When rock-salt MgO with 1 Be for Mg in 16 formula units ((001) film clamped to the lattice of TiN, space group Cm, pseudocubic axes a ≤ b) is calculated with PBEsol (remark: not checked against measurements; includes local shifts around the defects), the mean polar displacement Δ_Mg along a is 0.018 Å, the mean Mg polar displacement along the b axis is 0.018 Å, the average polar displacement of Mg along c is 0.017 Å and the point-charge polarization with formal ionic charges is 11.1 μC/cm². We ran harmonic transition-state theory on optB88-vdW//rev-vdW-DF2 on cleavage of hydrogen from surface-bound HCHO, with HCO and H both staying adsorbed, on Al3Ti(110) terminated by aluminum (remark: the same calculation in rev-vdW-DF2 missed its lab check on barriers) and found that its decadic logarithm of the forward rate coefficient in s⁻¹ at 200 °C is 5.1, its decadic logarithm of the forward rate coefficient in s⁻¹ at 300 °C is 6.5, its decadic logarithm of the forward rate coefficient in s⁻¹ at 400 °C is 7.6, its log10 of the site-normalized backward rate constant in s⁻¹ at unit coverages, 300 °C is 9.8 and its log₁₀ of the surface reaction probability per collision from the gas phase at 300 °C is 0.0. We ran PBE0-D3(BJ)/SMD//B3LYP-D4 with no outer waters on the aqueous half-reaction [MoOF3(HF)(H2O)] + H⁺ + e⁻ ⇌ [MoF4(H2O)2] (remark: the same calculation in ωB97M-V/SMD missed its lab check; the method's mean absolute error on like measurements is 0.38 V; a structure keeps a stray imaginary mode) and found that its standard potential E° vs. SHE is 0.26 V. When Ti substituting for Al at the Σ3 (111)[1-10] symmetric tilt grain boundary in NiAl with the CsCl structure (substituting on the most open Al site, one solute atom per 0.57 nm²) is calculated with r2SCAN (remark: not checked against measurements), the E_seg relative to a substitutional site in bulk NiAl (negative if bound) is -0.31 eV. We ran LDA + Kubo-Greenwood on PBEsol geometries on carbon atoms inserted at random interstitial positions in ruthenium aluminide [Pm-3m] (11.8 per 100 lattice sites, atoms at rest, averaged over directions) (remark: not checked against measurements) and found that its residual resistivity ρ0 is 83.4 μΩ cm and its specific residual resistivity of the defects ρ0/c is 7.1 μΩ cm per % of sites. We ran r2SCAN + T-matrix and Boltzmann transport on Cd on Ga's site in zinc-blende GaAs [F-43m] (charge -1, no free-carrier scattering, 1e20 defects/cm³) (remark: this method missed its lab check on dopants that give free carriers; the defect's scattering is probably a little low) and found that its lattice thermal conductivity κL at 300 K including only the force-constant perturbation of the defect is 31.2 W m⁻¹ K⁻¹. We ran optB88-vdW//rev-vdW-DF2 on dissociation of adsorbed N2H4 into 2 adsorbed NH2 on Cu(111) (remark: the same calculation in rev-vdW-DF2 missed its lab check) and found that its reaction barrier measured from the adsorbed reactant is 0.78 eV and its transition-state energy relative to the gas-phase reactant is -0.05 eV. We ran HSE06 on r2SCAN geometries on an O atom (of a hydroxyl; neighbours In at 2.07 Å (which has 4 O), In at 2.18 Å (5 O); H at 0.981 Å; 0.98 Å from the defect) at interstitial H (charge +1; as a hydroxyl; nearest metals In at 2.6 Å, In at 2.7 Å, Ga at 2.8 Å, In at 2.8 Å and Ga at 2.9 Å) in amorphous InGaO_x (In/Ga = 1/1) (remark: such values missed their lab check; a learned potential made the glass; the sign means little, as η is near 1) and found that its C_Q (e²qQ/h) of ¹⁷O is 5.43 MHz and its asymmetry parameter η of the electric field gradient tensor is 0.95. We ran ωB97X-D3(BJ) on the transition state of the gas-phase reaction SiCl3(CH2CH2CH3) + SiH3NHSiH3 → SiCl2(N(SiH3)2)(CH2CH2CH3) + HCl (singlet path; second reactant: a molecular model of an imide bridge; surface modeled: silicon nitride) and found that its unsigned imaginary frequency νi is 134 1/cm and its Hirshfeld charge of the first reactant fragment is -0.24 e. When an In atom (bonded to 5 O; 2.17 Å from the defect) at an O vacancy (charge 0; the missing O was bonded to 3 In and 1 Ga; nearest metals In at 1.7 Å, In at 2.2 Å, Ga at 2.2 Å, In at 2.3 Å and Ga at 3.5 Å) in a-InGaZnO4 is calculated with r2SCAN (remark: such values missed their lab check, which had only other elements; a learned potential made the glass; it may ionize in a larger cell), the ¹¹⁵In NQCC (C_Q) is -147 MHz and the asymmetry parameter η of the electric field gradient tensor is 0.86. When solid Ga(CH6N2)(Me)3 (CH6N2 has SMILES CNN) (molecular crystal, space group P21/c, 4 formula units per primitive cell) is calculated with rev-vdW-DF2 (remark: this method missed its lab check on differences between like compounds; melting and decomposition are ignored; this method overstates metal-organics' vapor pressures, on average over tenfold; this functional's sublimation energies depend on the pseudopotentials), the log10 VP (Pa, 25 °C) is 0.4, the log10 VP (Pa, 75 °C) is 2.6, the log10 VP (Pa, 125 °C) is 4.2 and the temperature at which the vapour pressure of the solid reaches 1 Torr is 337 K. We ran r2SCAN+rVV10 on a shorted capacitor of tetragonal (P4mm) PbTiO3 (001) between SrO-ended SrRuO3(001) electrodes (17 cation planes thick, ending in TiO2, cubic perovskite SrRuO3 strained to fit the film, abrupt single-domain model, with Al in place of all the outermost cations at its top interface, polarized toward the top interface, reached by spontaneous reversal from the opposite polarity) (remark: not checked against measurements; carriers spilled into the film in r2SCAN+rVV10, so barriers and fields reflect a pinned band edge, not the interface) and found that its Pz(E = 0) of the mid-film structure is 77.9 μC/cm². When free-standing hexagonal BN monolayer with one B atom replaced by P is calculated with rev-vdW-DF2 (remark: such values missed their lab check), the trap level Et − Ev (+/0) is -0.26 eV and the ε(+1/0) − E_vac is -6.23 eV. When a Zn atom (bonded to 4 O at 1.93 to 2.01 Å) in amorphous In-Ga-Zn oxide (In:Ga:Zn = 1:3:2) (defect-free, quenched sample 5) is calculated with LAK on r2SCAN geometries (remark: such values missed their lab check; a learned potential made the glass), the C_Q (e²qQ/h) of ⁶⁷Zn is 12.4 MHz. We ran r2SCAN on an H atom (neighbours In at 1.81 Å (which has 5 O), In at 1.88 Å (4 O); nearest O at 2.61 and 2.64 Å) at an O vacancy holding two H (charge 0; as two H on metals; the missing O was bonded to 4 In; nearest metals In at 2.1 Å, In at 2.2 Å, In at 2.3 Å, In at 2.3 Å and In at 3.4 Å) in amorphous oxide with a metal composition of In:Ga:Zn = 10:1:1 (remark: such values missed their lab check, which had only other elements; a learned potential made the glass) and found that its quadrupolar coupling C_Q(²H) is 0.074 MHz and its asymmetry parameter η of the electric field gradient tensor is 0.15. When Hf(NO3)4 adsorbed on a full inhibitor layer of butanethiol (bound by BuSH → C4H9* + S* + ½ H2; 2.7 per nm²) on bare W(110) (1.48 nm² cell) is calculated with transition-state theory on optB88-vdW//r2SCAN+rVV10 (remark: not checked against measurements; its electronic state is in doubt; the adsorbed precursor is ionized, so this holds only at about one per cell; with estimated vibrations), the activation energy for molecular desorption from the Arrhenius equation at 250 °C is 1.12 eV, the lg(k_des/s⁻¹), molecular desorption, T = 150 °C is 4.3, the lg(k_des/s⁻¹), molecular desorption, T = 250 °C is 6.9 and the lg(k_des/s⁻¹), molecular desorption, T = 350 °C is 8.6.